Computed values

Crystal; Case; Method; Remark; BE of occupied level 2 (levels counted from the highest, degeneracies grouped) [eV]; BE of occupied level 3 (levels counted from the highest, degeneracies grouped) [eV]; BE of occupied level 4 (levels counted from the highest, degeneracies grouped) [eV]; BE of occupied level 5 (levels counted from the highest, degeneracies grouped) [eV]; BE of occupied level 6 (levels counted from the highest, degeneracies grouped) [eV]; BE of occupied level 7 (levels counted from the highest, degeneracies grouped) [eV]
gaseous SbH(NEtMe)2; name: bis(ethylmethylamido)hydridoantimony; G0W0@ωB97X-D3(BJ)//ωB97X-D3(BJ); not checked against measurements; 8.7; 9.3; 11.4; 11.6; 12.4; 13.0
gaseous Sn(OH)(dmap); name: (1-dimethylamino-2-propoxo)(hydroxo)tin; G0W0@ωB97X-D3(BJ)//ωB97X-D3(BJ); not checked against measurements; 9.3; 9.8; 10.4; 10.9; 12.2; 12.6
gaseous SnCl(NH2); name: amidochlorotin; G0W0@ωB97X-D3(BJ)//ωB97X-D3(BJ); not checked against measurements; 10.0; 11.3; 12.7; 16.3; 24.0; 26.2
gaseous MgI(NH2); name: amidoiodomagnesium; G0W0@ωB97X-D3(BJ)//ωB97X-D3(BJ); not checked against measurements; 9.8; 10.9; 12.9; 15.6; 20.5; 25.4
gaseous GaCl3(CO); name: carbonyltrichlorogallium; G0W0@ωB97X-D3(BJ)//ωB97X-D3(BJ); not checked against measurements; 12.1; 12.3; 13.5; 15.1; 17.6; 18.6
gaseous SbCl2(NiPr2); name: dichloro(diisopropylamido)antimony; G0W0@ωB97X-D3(BJ)//ωB97X-D3(BJ); not checked against measurements; 9.8; 11.0; 11.4; 11.4; 11.7; 12.4
gaseous ZnMe(OAc); name: (acetato)(methyl)zinc; G0W0@ωB97X-D3(BJ)//ωB97X-D3(BJ); not checked against measurements; 10.8; 11.2; 12.5; 13.7; 13.8; 14.0
gaseous Ga(OEt); name: ethoxogallium; G0W0@ωB97X-D3(BJ)//ωB97X-D3(BJ); not checked against measurements; 10.1; 10.8; 13.4; 14.7; 15.7; 16.0
gaseous GaEt; name: ethylgallium; G0W0@ωB97X-D3(BJ)//ωB97X-D3(BJ); not checked against measurements; 12.1; 12.4; 12.7; 14.7; 15.1; 19.9
gaseous Sn(NH2)2; name: diamidotin; G0W0@ωB97X-D3(BJ)//ωB97X-D3(BJ); not checked against measurements; 9.2; 10.0; 12.7; 15.8; 16.0; 16.2
gaseous Sn(NEtMe)2; name: bis(ethylmethylamido)tin; G0W0@ωB97X-D3(BJ)//ωB97X-D3(BJ); not checked against measurements; 8.4; 8.8; 10.8; 12.2; 12.8; 13.0
gaseous ZnH(iPr); name: hydrido(isopropyl)zinc; G0W0@ωB97X-D3(BJ)//ωB97X-D3(BJ); not checked against measurements; 11.7; 12.0; 13.6; 14.0; 14.9; 15.2
gaseous Zn(OH)(dmap); name: (1-dimethylamino-2-propoxo)(hydroxo)zinc; G0W0@ωB97X-D3(BJ)//ωB97X-D3(BJ); not checked against measurements; 9.5; 10.4; 11.0; 12.5; 12.9; 13.0
gaseous Te(NEtMe)2; name: bis(ethylmethylamido)tellurium; G0W0@ωB97X-D3(BJ)//ωB97X-D3(BJ); not checked against measurements; 8.1; 8.8; 10.8; 11.9; 12.5; 12.8
gaseous AlH2(OSiH3); name: dihydrido(siloxo)aluminium; G0W0@ωB97X-D3(BJ)//ωB97X-D3(BJ); not checked against measurements; 11.7; 12.1; 13.5; 13.9; 15.7; 18.8
gaseous TeH(hmds); name: (bis(trimethylsilyl)amido)hydridotellurium; G0W0@ωB97X-D3(BJ)//ωB97X-D3(BJ); not checked against measurements; 9.1; 10.6; 10.8; 11.2; 11.9; 12.0
gaseous SnF2Br2; name: dibromodifluorotin; G0W0@ωB97X-D3(BJ)//ωB97X-D3(BJ); not checked against measurements; 12.2; 13.3; 14.4; 14.9; 15.6; 16.0
gaseous SnCl3(NMe2); name: trichloro(dimethylamido)tin; G0W0@ωB97X-D3(BJ)//ωB97X-D3(BJ); not checked against measurements; 12.0; 12.0; 12.4; 13.1; 13.7; 13.8